Compound, Symmetry, Theory, Remark, Mixing energy relative to In₂Sb₂Se₃Te₃ and In₂Sc₂Se₃Te₃ in the Imm2 structure [meV per atom]
In₂ScSbSe₃Te₃, Imm2, rSCAN, doubtful: it includes the strain energy of another functional's geometry, 19.37